Computed values

Task: estimate the G0W0@r2SCAN + r2SCAN relaxation energies result for Ba_Ge in diamond-cubic germanium (remark: an unsure finite-size correction; not converged with the cell's size; spin-orbit coupling matters here, and is left out; a charge may not be stable; not checked against measurements).
Answer: transition level ε(0/-) measured from the VBM 0.46 eV

Q: What does DD-RSH-CAM give for Y_Al in ordered In0.125Al0.875N (#8) (alloy with ordered site occupancy, 2a crystallographic site with 4 adjacent nitrogen atoms, 1.91 Å away on average)?
A: The transition level ε(+/0) measured from the VBM is 0.54 eV and the transition level ε(+/0) measured down from the CBM is 4.68 eV.

Task: estimate the HISS result for Ir_Hf in baddeleyite-type hafnia (total magnetization (μB): 0 for q = -5, 1 for q = -6, metastable minimum for q = -5) (remark: the same atoms are lower as another defect; an unsure charge correction; this method missed its lab check).
Answer: transition level ε(5-/6-) measured from the VBM 6.31 eV and transition level ε(5-/6-) measured down from the CBM 0.26 eV

Task: estimate the r2SCAN with HSE06 band edges result for B_i in wurtzite aluminum nitride (remark: a lower state may be missing; the host's gap may be too narrow).
Answer: transition level ε(-/2-) measured from the VBM 5.12 eV and transition level ε(-/2-) measured down from the CBM 0.47 eV

Task: estimate the PBEsol on r2SCAN geometries result for interstitially incorporated Sb in amorphous Al2O3 (average of the lowest-energy sites of the cells) (remark: not checked against measurements; a learned potential made the glass; charge or spin leaves the guest in some cells; an electronic state is unsure; inside a band).
Answer: transition level ε(4+/3+) measured from the VBM -0.53 eV

Q: What does DD-RSH-CAM give for F_i in GeAsSe (#52) (remark: a lower state may be missing; this method missed its lab check)?
A: The transition level ε(+/-) measured from the VBM is 1.24 eV and the transition level ε(+/-) measured down from the CBM is 1.24 eV.

As measured, Si (Fd-3m) has a defect level above the valence band of 0.76 eV (for Ni, acceptor) and a defect level below the conduction band of 0.43 eV (for Ni, acceptor).
Task: estimate the DFT-HSE06 result for Ni_Si in diamond cubic silicon (remark: less sure for a partly filled d or f shell; this method missed its lab check).
Answer: transition level ε(0/-) measured from the VBM 0.60 eV and transition level ε(0/-) measured down from the CBM 0.54 eV

Q: What does DFT-r2SCAN give for a Cl_O-O_i pair in α-aluminum oxide (#167) (most stable geometry for each charge state) (remark: not checked against measurements)?
A: The transition level ε(+/-) measured from the VBM is 2.96 eV, the dε(+1/-1)/dP, referenced to the VBM is 0 meV/GPa and the pressure coefficient of the (+1/-1) transition level relative to the conduction band, as depth below the CBM is 49 meV/GPa.

Task: estimate the r2SCAN with HSE06 band edges result for Cd_C in β-silicon carbide (remark: a lower state may be missing; an unsure finite-size correction).
Answer: transition level ε(3+/2+) measured from the VBM 1.15 eV and transition level ε(3+/2+) measured down from the CBM 1.08 eV

Q: What does DD-PBE0 on r2SCAN geometries give for interstitially incorporated Tl in amorphous InGaZnO4 (average of the lowest-energy sites of the cells) (remark: not checked against measurements; a learned potential made the glass; charge or spin leaves the guest in some cells; an electronic state is unsure; a charge between them is left out, as it didn't stay on the guest)?
A: The transition level ε(3+/+) measured from the VBM is 1.95 eV.

Q: What does HISS give for Sb_Si in α-quartz silica (#154) (total magnetization (μB): 1 for q = 0, 0 for q = -1, metastable minimum for q = 0) (remark: this method missed its lab check)?
A: The transition level ε(0/-) measured from the VBM is 4.83 eV and the transition level ε(0/-) measured down from the CBM is 4.14 eV.

Task: estimate the r2SCAN with HSE06 band edges result for B on F's site in CaF2 (Fm-3m) (remark: the host's gap may be too narrow).
Answer: transition level ε(2+/+) measured from the VBM 5.98 eV, transition level ε(2+/+) measured down from the CBM 3.46 eV, transition level ε(+/0) measured from the VBM 6.31 eV, transition level ε(+/0) measured down from the CBM 3.14 eV, transition level ε(0/-) measured from the VBM 6.90 eV and transition level ε(0/-) measured down from the CBM 2.55 eV

Q: What does DD-r2SCAN give for Sb_N in beta-silicon nitride (#176) (most stable geometry for each charge state) (remark: not checked against measurements)?
A: The transition level ε(0/2-) measured from the VBM is 5.41 eV, the dε(0/-2)/dP, referenced to the VBM is -3 meV/GPa and the pressure coefficient of the (0/-2) transition level relative to the conduction band, as depth below the CBM is 17 meV/GPa.

Task: estimate the rev-vdW-DF2 result for interstitial Se inside the layer in free-standing monolayer 1T-PtSe2 (remark: the same atoms are lower as another defect; such values missed their lab check).
Answer: transition level ε(2+/+) measured from the VBM -0.66 eV, transition level ε(2+/+) measured down from the CBM 1.96 eV, charge-state transition energy E(+2/+1) on the absolute vacuum scale -6.52 eV, transition level ε(+/0) measured from the VBM 0.08 eV, transition level ε(+/0) measured down from the CBM 1.22 eV and charge-state transition energy E(+1/0) on the absolute vacuum scale -5.78 eV

Task: estimate the DD-PBE0 on r2SCAN geometries result for a-SiOₓ, x = 1.75, with a single Cu interstitial (average of the lowest-energy sites of the cells) (remark: not checked against measurements; the glass is a bond-switching model; charge or spin leaves the guest in some cells).
Answer: transition level ε(2+/+) measured from the VBM 0.53 eV

Q: What does rev-vdW-DF2 give for OH group replacing one Se atom in a suspended 1T-ZrSe2 monolayer (remark: such values missed their lab check)?
A: The transition level ε(+/-) measured from the VBM is 0.36 eV, the transition level ε(+/-) measured down from the CBM is 0.10 eV and the charge-state transition energy E(+1/-1) on the absolute vacuum scale is -5.40 eV.

Q: What does G0W0@r2SCAN + r2SCAN relaxation energies give for Co_Ge in ordered Ge0.25Si0.75 (#115) (atomically ordered alloy) (remark: less sure for a partly filled d or f shell; not converged with the cell's size; not checked against measurements)?
A: The transition level ε(+/0) measured from the VBM is 0.30 eV.

Q: What does dielectric-dependent range-separated hybrid r2SCAN give for Cl substituting for Zr in an isolated β-ZrNCl monolayer (remark: the same atoms are lower as another defect; such values missed their lab check)?
A: The transition level ε(+/0) measured from the VBM is 1.22 eV, the transition level ε(+/0) measured down from the CBM is 2.66 eV, the charge-state transition energy E(+1/0) on the absolute vacuum scale is -6.75 eV, the transition level ε(0/-) measured from the VBM is 1.66 eV, the transition level ε(0/-) measured down from the CBM is 2.23 eV and the charge-state transition energy E(0/-1) on the absolute vacuum scale is -6.31 eV.

Task: estimate the PBEsol on r2SCAN geometries result for Ru interstitial in hydrogenated amorphous silicon carbonitride (a-SiCN:H, 39 at.% H) (average of the lowest-energy sites of the cells) (remark: not checked against measurements; the glass is a bond-switching model; this method may prefer other sites).
Answer: transition level ε(0/-) measured from the VBM 2.88 eV

Q: What does G0W0@r2SCAN + r2SCAN relaxation energies give for interstitial Cl in rutile SnO2 (P42/mnm) (remark: a lower state may be missing; an unsure finite-size correction; the host's gap may be too narrow; not converged with the cell's size; not checked against measurements)?
A: The transition level ε(3+/+) measured from the VBM is 0.67 eV.

Task: estimate the DFT-HSE06 result for Fe_i in zirconium dioxide (#137) (remark: a lower state may be missing; less sure for a partly filled d or f shell; an unsure finite-size correction; the host's gap may be too narrow; this method missed its lab check).
Answer: transition level ε(6+/5+) measured from the VBM 1.80 eV and transition level ε(6+/5+) measured down from the CBM 3.94 eV

Q: What does DFT-r2SCAN give for C_O in A-lanthana (most stable geometry for each charge state) (remark: not checked against measurements)?
A: The transition level ε(-/2-) measured from the VBM is 2.95 eV, the dε(-1/-2)/dP, referenced to the VBM is 20 meV/GPa and the pressure coefficient of the (-1/-2) transition level relative to the conduction band, as depth below the CBM is -18 meV/GPa.

Task: estimate the dielectric-dependent range-separated hybrid r2SCAN result for a V_W+H_ad defect complex in freestanding 2H-WSe2 (monolayer) (remark: such values missed their lab check).
Answer: transition level ε(-/2-) measured from the VBM 2.33 eV, transition level ε(-/2-) measured down from the CBM 0.25 eV and charge-state transition energy E(-1/-2) on the absolute vacuum scale -3.44 eV

Q: What does DFT-HSE06 give for interstitial P in wurtzite ZnO (P63mc) (remark: a lower state may be missing; a less sure level; may be too deep; the host's gap may be too narrow; the guest may have taken a host atom's site; this method missed its lab check)?
A: The transition level ε(4+/+) measured from the VBM is 2.28 eV and the transition level ε(4+/+) measured down from the CBM is 0.26 eV.

Q: What does DFT-HSE06 give for O interstitial in 2:1:3 (In:Ga:Zn) amorphous In-Ga-Zn oxide (at a site where it rests at charge 0 as a peroxide ion, with O bonded to In at 2.16 Å, In at 2.25 Å, In at 2.29 Å, and O bonded to Zn at 2.07 Å, Zn at 2.10 Å) (remark: a learned potential made the glass; not checked against measurements, and a related check on crystals missed; one site in one model; includes a lasting rearrangement of the glass)?
A: The transition level ε(0/2-) measured from the VBM is 1.46 eV.

Q: What does DFT-r2SCAN give for Mo_In in bixbyite indium(III) oxide (#206) (most stable geometry for each charge state) (remark: one charge would lose its carrier to a band; not checked against measurements)?
A: The transition level ε(2+/+) measured from the VBM is 1.70 eV, the dε(+2/+1)/dP, referenced to the VBM is -11 meV/GPa and the pressure coefficient of the (+2/+1) transition level relative to the conduction band, as depth below the CBM is 45 meV/GPa.

Task: estimate the r2SCAN+rVV10 + SOC result for free-standing hexagonal BN monolayer with one B atom replaced by Zn (remark: such values missed their lab check).
Answer: transition level ε(+/0) measured from the VBM -0.43 eV, charge-state transition energy E(+1/0) on the absolute vacuum scale -6.48 eV, transition level ε(0/-) measured from the VBM 1.57 eV and charge-state transition energy E(0/-1) on the absolute vacuum scale -4.47 eV

Task: estimate the r2SCAN with HSE06 band edges result for H_O in trigonal yttrium oxyfluoride (remark: the carriers may be the host's own; the host's gap may be too narrow; this method missed its lab check).
Answer: transition level ε(+/-) measured from the VBM 5.61 eV and transition level ε(+/-) measured down from the CBM 1.03 eV

Task: estimate the DD-r2SCAN result for W_In in IGZO (#10) (ordered-cation model, ground-state structure for each q) (remark: not checked against measurements).
Answer: transition level ε(2+/+) measured from the VBM 3.02 eV, dε(+2/+1)/dP, referenced to the VBM -18 meV/GPa and pressure coefficient of the (+2/+1) transition level relative to the conduction band, as depth below the CBM 41 meV/GPa

Task: estimate the DFT-HSE06 result for F adsorbed on free-standing monolayer 1T-HfS2 (remark: depends on the cell's size; the same atoms are lower as another defect; one charge is never the lowest in HSE06 (negative U); such values missed their lab check).
Answer: transition level ε(+/0) measured from the VBM 0.61 eV, transition level ε(+/0) measured down from the CBM 1.58 eV and charge-state transition energy E(+1/0) on the absolute vacuum scale -6.45 eV

Q: What does DFT-HSE06 give for As_O in cubic dysprosia (remark: the host's gap may be too narrow; not checked against measurements; 4f levels left out)?
A: The transition level ε(3+/+) measured from the VBM is 2.05 eV, the transition level ε(3+/+) measured down from the CBM is 3.43 eV, the transition level ε(+/-) measured from the VBM is 3.42 eV and the transition level ε(+/-) measured down from the CBM is 2.05 eV.

Task: estimate the r2SCAN with HSE06 band edges result for Mo_Al in normal spinel magnesium aluminate (remark: less sure for a partly filled d or f shell; an unsure finite-size correction; the host's gap may be too narrow).
Answer: transition level ε(3+/2+) measured from the VBM 1.28 eV and transition level ε(3+/2+) measured down from the CBM 5.90 eV